Calculated properties

Calculations on L11 PtCu (space group R-3m) (-0.5% uniaxial strain along [11-20]) with MACE-MPA-0 (machine-learned potential) yield a volume per atom of 14.0 Å³ per atom. Calculations on C4F6 (space group R-3m) with r2SCAN+D3(BJ) (remark: doubtful) yield an electron effective mass m* of 8.43 m₀. Calculations on NbVTi4Si2C8 (space group Pm) with DFT-HSE06 yield a volume per atom of 12.1 Å³ per atom. Calculations on CuAgMgSiSe2Te2 (space group C2) with DFT-HSE06 yield a ρ_calc of 4.994 g/cc, a nearest-neighbor distance averaged over all atoms of 2.464 Å, a unit-cell parameter a of 8.411 Å, a lattice constant b of 11.72 Å, a lattice parameter c of 5.973 Å and an interaxial angle β in the conventional cell of 134.0 °. With DFT-PBEsol, we obtain for LiNbCoAl (space group F-43m) (-0.8% uniaxial strain along [110]) a median energy of optical transitions of 2.155 eV, an energy difference ΔE with respect to the unstrained lattice of 0.692 meV/atom and a uniaxial stress (tension positive) of -2.067 GPa. With LDA+U, we obtain for Mn3CdO4 (space group R-3m) a largest on-site spin moment of 3.986 μB. Calculations on PbCd2S3 (space group P3m1) with DFT-r2SCAN yield a formation energy from the elements of -0.65 eV per atom. With DFT-r2SCAN, we obtain for RbCrTe2O8 (space group P-3) a magnetization M of 0.25 μ_B/atom. Calculations on Sr2Al2Te5 (space group P-3m1) with DFT-r2SCAN (remark: doubtful: it includes the strain energy of another functional's geometry) yield a formation energy from the elements of -1.10 eV per atom. With GW (G₀W₀@PBEsol), we obtain for Na3ClI2 (space group Imm2) a computed E_gap of 5.99 eV. With PET-OMat-S (machine-learned potential), we obtain for MgMnSe2 (space group P-4m2) a lowest Γ-point phonon frequency excluding acoustic modes (imaginary reported as negative) of 67.35 cm⁻¹. Calculations on Hf3SSeTe4 (space group P3m1) with DFT-r2SCAN yield a density of states N(E) averaged over approximately E_F ± 0.2 eV of 0.151 states/eV per atom.